DFT results

Task: estimate the PBEsol result for a sheet of W2S3Se (-1% uniaxial strain in its plane, at right angles to a shortest lattice vector) (remark: doubtful).
Answer: ionization potential 5.35 eV